stannite Cu2CdSnS4 (I-42m)
functional: DFT-HSE06
calculated ε(lowest unoccupied) − ε(highest occupied): 1.111 eV

CoPt₂Si₃ (P2₁/m, No. 11)
functional: DFT-r2SCAN
ρ: 11.05 g/cm³
average nearest-neighbor distance: 2.368 angstrom
lattice parameter along the a axis: 5.887 angstrom
unit-cell edge length b: 3.342 angstrom
length of lattice vector c: 8.160 angstrom
cell angle beta (conventional cell): 92.75 deg

TiVO₄ (Pca2₁, No. 29), Fe substituting for vanadium (Fe_V), sublattice concentration 1/8
functional: optPBE-vdW
remark: doubtful: the moment doesn't fit the electron count, so bands are partly filled on this k-mesh
net magnetic moment of the simulation cell (spin only): 10.46 Bohr magnetons
largest on-site spin moment: 3.803 Bohr magnetons

RhCo, (110)-cut slab, film thickness ~9 Å, {100}-oriented with respect to the parent cubic axes, Nb in place of the outermost Co
functional: DFT-r2SCAN
remark: doubtful
E_vac − EF: 4.82 eV

CoAl₂ (P4/mmm, No. 123), Pb substituting for Al (Pb_Al), sublattice concentration 1/16
functional: optB88-vdW
remark: doubtful: it includes the strain energy of another functional's geometry
substitutional energy: 2.23 eV

EuAl₂Ge₂ (P-3m1, No. 164), neutral antisite Ge on the Al sublattice (Ge_Al), 30-atom supercell, referenced to the pure elements
functional: MACE-MPA-0 (machine-learned potential)
energy of formation: 0.66 eV

KH2N (P21212), neutral N interstitial, 32-atom cell, from the pure elements
functional: DFT-PBEsol
energy of formation: 1.39 eV

Cs₂LiDyBr₆ (P4/mmm, No. 123)
functional: DFT-r2SCAN
remark: doubtful: it includes the strain energy of another functional's geometry
formation energy: -2.16 eV atom⁻¹

Sn₃Te₄ (R-3m, No. 166)
functional: HSEsol
DOS near EF (about ±0.4 eV): 0.426 states/eV per atom

Ni2Sn3 (R-3c), (10-11) surface, 10.5 Å film
functional: BLYP
remark: doubtful: it includes the strain energy of another functional's geometry
surface energy per unit area: 0.61 J/m2

copper metasilicate (Pmma, No. 51), vanadium substituting for Cu, x_V = 12.5%
functional: rVV10
remark: not the ground state
net magnetic moment of the simulation cell (spin only): 7.96 Bohr magnetons
largest on-site spin moment: 1.547 Bohr magnetons

TiMo3Se2Te6 (P3m1)
functional: r2SCAN+rVV10
DOS near EF (about ±0.4 eV): 0.235 states/eV per atom

YCo₂Ge₂ (100) (P4/nmm, No. 129), 8.0-Å-thick slab
functional: DFT (LDA)
remark: doubtful: it includes the strain energy of another functional's geometry
surface energy per unit area: 1.74 J/m2

Ga₄Al₂PSb₅ (R3, No. 146)
functional: DFT-PBEsol
volume: 27.2 Å³ per atom

Ti₂In (I4/mmm, No. 139), Mn substituting for Ti (Mn_Ti), sublattice concentration 1/18
functional: DFT-PBEsol
substitutional energy: 0.44 eV

Ba₂YPd₃Sb₄ (C222, No. 21), Pb substituting for Sb (Pb_Sb) (site 2 of 3), sublattice concentration 1/12
functional: DFT-PBEsol
substitutional energy: 0.61 eV

MgTl₂Cl₄ (C2/m, No. 12)
functional: MS0
directional harmonic mean hole mass ⟨1/mh*⟩⁻¹: 1.174 m_0

Ga4Al2As5Sb (P1), neutral Al-on-Ga antisite (site 2 of 4), 24-atom cell, from the pure elements
functional: rev-vdW-DF2
remark: doubtful: it includes the strain energy of another functional's geometry
energy of formation: -0.38 eV

Ti3AlO (Cmcm), neutral Al vacancy, 30-atom cell
functional: AM05
remark: doubtful: the average over energy may be far from the value at the Fermi level itself, and can even change the other way
DOS near EF (about ±0.4 eV): 0.702 states/eV per atom

Sr₂TeH₂ (I4/mmm, No. 139)
functional: mBEEF
calculated direct gap Eg,dir: 2.553 eV

cubic zinc peroxide, As substituting for Zn (As_Zn), sublattice concentration 1/16
functional: LC-ωPBE
remark: doubtful
net magnetic moment of the simulation cell (spin only): 0.250 Bohr magnetons
largest on-site spin moment: 0.032 Bohr magnetons

lutetium orthovanadate (C2/c, No. 15), Ir substituting for vanadium (Ir_V), sublattice concentration 1/4
functional: vdW-DF-cx
net magnetic moment of the simulation cell (spin only): 2 Bohr magnetons
largest on-site spin moment: 0.995 Bohr magnetons

Ba₂PtCu (11-20) (R3m, No. 160), 8.9-Å-thick slab
functional: vdW-DF3-opt2
DOS near EF (about ±0.2 eV): 0.845 states/eV per atom

TiPd₃ (I4/mmm, No. 139), Cd substituting for Pd (Cd_Pd) (site 2 of 2), sublattice concentration 1/24
functional: DFT-r2SCAN
lattice parameter along the a axis: 3.888 angstrom
length of lattice vector c: 7.922 angstrom
average distance from the dopant site to its 12 nearest neighbors: 2.810 angstrom
lattice volume change on a per-atom basis: 0.862 %

Nb₆Zn₇ (R-3m, No. 166), W substituting for Nb (W_Nb) (15-fold site), sublattice concentration 1/24
functional: DFT-PBEsol
substitutional energy: 0.61 eV

In₆SSe₈ (Cm, No. 8), neutral Se monovacancy (V_Se) (site 3 of 8), 45-atom supercell, referenced to the pure elements
functional: DFT (LDA)
remark: doubtful: it includes the strain energy of another functional's geometry
energy of formation: 1.33 eV

ordered W₀.₈₇₅Mo₀.₁₂₅ (R-3m, No. 166), neutral interstitial N (Nᵢ), supercell size: 32 atoms
functional: DFT-r2SCAN
displacement d_max of the most displaced host atom: 0.336 angstrom

CaLa₅S₈ (I-4, No. 82), Sr substituting for La (Sr_La) (site 1 of 2), sublattice concentration 1/10
functional: mBEEF
remark: doubtful: it includes the strain energy of another functional's geometry
substitutional energy: -0.39 eV

calcium peroxide (Immm, No. 71)
functional: GAM
compression modulus: 89 GPa

ZnAlPS, (11-20) film, about 13 Å thick (on the ordered crystal's own axes), with N for the outermost P
functional: DFT-r2SCAN
valence band maximum below the vacuum level: 5.54 eV

PdNiGe (P4/nmm), As substituting for Pd, 1 in 8
functional: PET-OMat-S (machine-learned potential)
substitutional energy: 2.10 eV

SrCu (R-3m, No. 166)
functional: DFT-PBEsol
formation energy: -0.06 eV atom⁻¹